Task: estimate the PBEsol ΔSCF on r²SCAN+rVV10 geometries result for a surface O atom (bonded to Si, and to Hf of the adsorbate; 0.1 Å above the adsorbate-free surface's top heavy atom) beside the adsorbed product of the step O-Hf(MeCp)2(OMe)* + H2O + H2O → O-Hf(MeCp)2(OH)* + MeOH + H2O (earlier: Hf(MeCp)2Me(OMe) binds at O-H and loses Me as CH4) on hydroxylated α-cristobalite SiO2(101) (single silanols, 4.9 OH/nm²) (coverage 0.61 per nm²) (remark: its lab check passed, but had no case like this; the product may have lower forms).
Answer: core-level O 1s binding energy (from the vacuum level of the adsorbate-free surface, calibrated to one measured line) 536.55 eV and core-level O 1s binding-energy shift (relative to the substrate's own line) -1.39 eV

Task: estimate the B2GP-PLYP-D3(BJ)//ωB97X-D3(BJ) result for the gas-phase ion-pair formation e⁻ + Zn(dmae)2 → Zn(dmae)⁻ (rearranged) + dmae⁺ (rearranged) + e⁻ (dmae: 2-dimethylaminoethoxo) (remark: not checked against measurements).
Answer: thermochemical threshold energy at 0 K 7.93 eV

Task: estimate the PBEsol ΔSCF on r²SCAN+rVV10 geometries result for a surface Si atom (bonded to H and 3 Si; 0.9 Å below the adsorbate-free surface's top heavy atom) beside intact adsorbed RuO4 on H/Si(111) (1 ML, one H on each top Si) (coverage 0.87 per nm²) (remark: its lab check passed, but had no case like this; at best metastable, as a reacted form is lower; a bond of the surface opens).
Answer: core-level Si 2p3/2 binding energy (from the vacuum level of the adsorbate-free surface, calibrated to one measured line) 104.27 eV and core-level Si 2p3/2 binding-energy shift (relative to the substrate's own line) 0.14 eV

Q: What does RPBE//rev-vdW-DF2 give for SiOC(CF3)(CHC(CF3)(O))* on Ir(211) (remark: the same calculation in rev-vdW-DF2 missed its lab check)?
A: The formation energy (against H2O(g), CH4(g), SiH4(g), HF(g) and H2(g)) is 8.67 eV.

Q: What does r²SCAN+rVV10 give for a slab model of the orthorhombic Pca21 HfO2 (100) surface (free-standing, 6 cation layers) (polar axis c, with 1 HCl taken up on each face per 25 Å² cell) (remark: not checked against measurements; sensitive to the arrangement of H; the k-mesh can miss a band edge)?
A: The electron affinity (from the bulk band edge, mean of both faces) is 3.50 eV.

Q: What does r2SCAN give for a Zn atom (bonded to 5 O; to 4 O without the defect; 2.63 Å from the defect) at interstitial H (charge +1; as a hydroxyl; nearest metals Ga at 2.5 Å, Zn at 2.5 Å, Zn at 2.5 Å, Zn at 2.6 Å and Zn at 2.9 Å) in amorphous 1:1:4 indium-gallium-zinc oxide (remark: such values missed their lab check; a learned potential made the glass)?
A: The quadrupole coupling C_Q of ⁶⁷Zn is 18.5 MHz and the field-gradient asymmetry η is 0.69.

Q: What does LDA on PBEsol geometries give for amorphous Al2Y (a-Al2Y) (melt-quenched) (remark: a learned potential made the glass)?
A: The density of states at the Fermi level is 0.59 states/(eV atom) and the energy above the Fd-3m crystal is 0.242 eV/atom.

Q: What does RPBE give for hcp-Os symmetric tilt GB, GB plane (11-21), tilt axis [1-100] (remark: the same calculation in r2SCAN missed its lab check)?
A: The grain boundary energy is 1.193 J/m².

Q: What does r²SCAN+rVV10 give for lone Cs atom on a substrate-free h-BN monolayer with a four-atom hole left by taking out one N and its three nearest neighbours (remark: this method missed its lab check)?
A: The binding energy (at its deepest site, against the free atom, positive if bound) is 4.57 eV, the energy relative to the free atom (at the transition state for passing through) is -3.31 eV, the energy relative to bulk Cs (at its deepest site) is -3.79 eV, the energy relative to bulk Cs (at the transition state for passing through) is -2.54 eV, the energy relative to an adatom on the pristine sheet (at its deepest site) is -4.29 eV and the energy relative to an adatom on the pristine sheet (at the transition state for passing through) is -3.03 eV.

Q: What does r²SCAN+rVV10 give for the reaction Ru(dmbd)(CO)3 → Ru(dmbd)(CO)2* + CO* (Ru(dmbd)(CO)3 = tricarbonyl(2,3-dimethylbutadiene)ruthenium) at a full inhibitor layer of bis(dimethylamino)dimethylsilane (bound by SiMe2(NMe2)2 → SiC6H17N2* + ½ H2; 1.9 per nm²), less one molecule per cell, on pristine Ru(0001) (1.57 nm² cell)?
A: The Bader charge of the reacting C atom at the transition state is 0.45 e.

Task: estimate the r²SCAN+rVV10//rev-vdW-DF2 result for an adlayer of OH on Al-terminated θ-CuAl2(001) (1.46 nm² cell) (remark: not checked against measurements).
Answer: mean formation energy per adsorbate (0.7 per nm², against H2O(g) and H2(g)) -1.74 eV

Q: What does HSE06 ΔSCF on r²SCAN geometries give for a-InGaZnO4 (defect-free, quenched sample 7) (remark: such values missed their lab check; a learned potential made the glass)?
A: The change in the mean binding-energy difference O 1s less In 3d (relative to crystalline In2O3) is 0.11 eV, the change in the mean binding-energy difference O 1s less Ga 2p (relative to crystalline β-Ga2O3) is -0.19 eV and the change in the mean binding-energy difference O 1s less Zn 2p (relative to crystalline ZnO) is -0.21 eV.

Q: What does HISS give for C on Si's site with added H near the interface of SiO2 on the polar faces of 4H-SiC (5.8 Å into the 4H-SiC from interface 1, the Si face, (0001), of 4H-SiC against SiO2) (remark: one site in one model; shallow levels aren't counted; the passivant doesn't stay bonded at the defect)?
A: The stable charge with the Fermi level at the VBM of 4H-SiC is 1 e and the stable charge with the Fermi level at the CBM of 4H-SiC is -1 e.

Q: What does LDA on r²SCAN+rVV10 geometries give for an m-ZrO2 (-101) slab in vacuum (P21/c, 8 cation layers) (with 4 H2O taken up on each face per 35 Å² cell) (remark: not checked against measurements; some molecules are loosely bound and turn easily; sensitive to the arrangement of H)?
A: The magnitude of the difference between its faces' vacuum levels is 0.00 eV.

Task: estimate the r2SCAN result for As-doped 4H-SiC (P6₃mc, 1.56% of Si sites substituted, 7.6×10²⁰ cm⁻³) (periodic array of neutral dopants, site beside 4 C (quasi-cubic), at the undoped r2SCAN lattice, site symmetry 3m, no spin-orbit coupling) (remark: the same calculation in HSE06 missed its lab check; another form is close in energy, and other methods may prefer it).
Answer: optical effective mass (undoped host with as many electrons in rigid bands) 0.420 m_e and unscreened plasma energy (undoped host with as many electrons in rigid bands) 1.57 eV

Task: estimate the r²SCAN+rVV10 on rescaled PBEsol geometries result for the N-ended (111) surface of TiN (Fm-3m) (unreconstructed) (remark: not checked against measurements).
Answer: work function 7.19 eV

Task: estimate the rev-vdW-DF2 result for H adsorbed atomically on PtSi(011) with Si termination (axes b < a < c) (remark: this method missed its lab check).
Answer: formation energy (against H2(g)) -0.64 eV

Q: What does DD-RSH-CAM give for an indium-on-germanium substitution (In(Ge)) in alpha-GeTe (remark: a further charge may be stable; this method missed its lab check)?
A: The highest stable charge is 0.00 e and the lowest stable charge is -1 e.

Q: What does r2SCAN give for an O atom (bonded to 2 Ga and 1 Zn; 2.83 Å from the defect) at an O vacancy (charge +2; the missing O was bonded to 3 Ga; nearest metals Ga at 1.7 Å, Ga at 1.9 Å, Zn at 3.1 Å, Zn at 3.3 Å and Ga at 3.4 Å) in amorphous In-Ga-Zn oxide (In:Ga:Zn = 1:3:2) (remark: such values missed their lab check; a learned potential made the glass; includes a lasting rearrangement of the glass; the sign means little, as η is near 1)?
A: The quadrupole coupling C_Q of ¹⁷O is -3.69 MHz and the field-gradient asymmetry η is 0.95.

Q: What does r²SCAN+rVV10 give for bare Pd(110) following chlorine adsorption, 18.7 × 10¹⁴ cm⁻² Cl added (0.86 nm² cell) (remark: a rebuilt layer, which a real surface needn't reach; its electronic state is in doubt; r2SCAN+rVV10's magnetism here may be an artefact)?
A: The mean Bader charge (added Cl bonded to 3 Pd, with at least one of those over 0.6 Å above it) is -0.39 e and the mean Cl-Pd bond length (added Cl bonded to 3 Pd, with at least one of those over 0.6 Å above it) is 2.409 Å.

Q: What does r²SCAN+rVV10 give for the reaction Zn* + 2 F* + CH4(g) → Zn vacancy + ZnF(CH3)(g) + HF(g) at a top Zn atom (originally bonded to 5 F) on (110) surface of ZnF2 (1.65 nm² cell) (remark: this method missed its lab check on which materials etch)?
A: The overall reaction energy per atom removed is 4.65 eV.

Q: What does HSE06 ΔSCF on r²SCAN+rVV10 geometries give for a surface N atom (bonded to H and Al, and to Hf of the adsorbate; accepting an H bond from N; level with the adsorbate-free surface's top heavy atom) beside the adsorbed product of the step N-H* + Hf(NEtMe)4 → N-Hf(NEtMe)3* + HNEtMe on AlN(10-10) fully covered with Al-NH2 and N-H groups (one NH2 per top Al, one H per top N) (coverage 1.08 per nm²) (remark: its lab check passed, but had no case like this; the product may have lower forms)?
A: The core-level N 1s binding energy (from the vacuum level of the adsorbate-free surface, calibrated to one measured line) is 400.09 eV and the core-level N 1s binding-energy shift (relative to the substrate's own line) is -0.85 eV.

Q: What does PBE0-D3(BJ) give for the gas-phase reaction Al(CH3)I2 → AlI + CH3I (remark: not checked against measurements)?
A: The reaction enthalpy at 298 K is 264.1 kJ/mol and the reaction entropy at 298 K and 1 bar is 135 J/(mol K).

Q: What does scalar-relativistic PBE0 give for a single gas-phase pair of neutral N and Hg atoms (lowest electronic state found, head-on collision, by centre-of-mass energy) (remark: not checked against measurements)?
A: The distance of closest approach (at 1 eV) is 1.863 Å, the distance of closest approach (at 3 eV) is 1.624 Å, the distance of closest approach (at 10 eV) is 1.376 Å, the distance of closest approach (at 30 eV) is 1.151 Å, the distance of closest approach (at 100 eV) is 0.900 Å and the distance of closest approach (at 300 eV) is 0.687 Å.

Task: estimate the r2SCAN result for H interstitial in amorphous In-Ga-Zn-O (In:Ga:Zn = 3:2:1) (charge -1, with H bonded to Ga at 1.59 Å, and 2.65 Å from the nearest O) (remark: a learned potential made the glass; this method's wavenumbers just missed their lab check).
Answer: highest harmonic wavenumber of H 1755 cm-1 and Bader charge of H -0.43 e

Task: estimate the ωB97M-V//ωB97X-D3(BJ) result for gaseous CuO2 (name: copper dioxide) (remark: not checked against measurements; the double hybrid and the other functionals disagree; a ground state's spin is unsure).
Answer: vertical ionization energy 10.76 eV, vertical electron affinity 3.33 eV and adiabatic electron affinity 3.33 eV

Task: estimate the a collision-limit estimate on ωB97M-V//PBE0-D3(BJ) result for the gas-phase reaction Bi(SiMe3)3 → Bi(SiMe3)2 + SiMe3 (remark: not checked against measurements).
Answer: log10 of an upper bound on the high-pressure rate constant in s⁻¹ (200 °C) -6.2, log10 of an upper bound on the high-pressure rate constant in s⁻¹ (300 °C) -1.5 and log10 of an upper bound on the high-pressure rate constant in s⁻¹ (400 °C) 1.7

Q: What does r2SCAN give for an O atom (bonded to 2 In and 2 Ga; 2.58 Å from the defect) at an O vacancy holding one H (charge +1; as H on metal; the missing O was bonded to 1 In and 3 Ga; nearest metals Ga at 1.8 Å, In at 2.0 Å, Ga at 2.5 Å, Ga at 2.7 Å and Ga at 3.0 Å) in amorphous In-Ga oxide (In:Ga = 1:1) (remark: such values missed their lab check; a learned potential made the glass)?
A: The quadrupole coupling C_Q of ¹⁷O is -2.94 MHz and the field-gradient asymmetry η is 0.27.

Q: What does r²SCAN molecular dynamics give for a PKA on the C sublattice of C (No. 227) (bonded to 4 C, 184-atom cell at 0 K, kicked along [-1 -0.32 -0.49], 54° from pointing at a bonded neighbour, on a line that passes 0.4 Å from the C atom 2.9 Å ahead, one trajectory after a recoil of 42.8 eV)?
A: The number of vacant C sites left is 1, the number of atoms left out of place (interstitial, shifted or on another element's site) is 2, the number of atoms that took a like atom's site is 1 and the final distance of the struck atom from its site is 3.1 Å.

Q: What does r²SCAN with HSE06 band edges + a hydrogenic model with r²SCAN's band mass give for interstitial Mg in Zn2SnO4 (P4122) (remark: a lower state may be missing; the guest may have taken a host atom's site; the host's gap may be too narrow)?
A: The transition level above valence band (+2/+1) is 3.16 eV and the transition level below conduction band (+2/+1) is 0.11 eV.

Q: What does r²SCAN+rVV10 give for antipolar orthorhombic (Pbca) ZrO2 doped with 6.25 cat.% Sc, charge-compensated by oxygen vacancies on 1.56% of the O sites (clamped to the polar phase's (001) plane at -3% biaxial strain, in its own lowest orientation, one quasi-random Zr30Sc2O63 cell) (remark: not checked against measurements)?
A: The energy relative to the polar Pca21 film is -83.2 meV per formula unit.

Q: What does CCSD(T)//ωB97X-D3(BJ) give for the DEA reaction of an isolated P(NH2) molecule yielding P⁻ and neutral NH2 (remark: not checked against measurements; a ground state's spin is unsure)?
A: The thermochemical threshold energy at 0 K is 2.31 eV.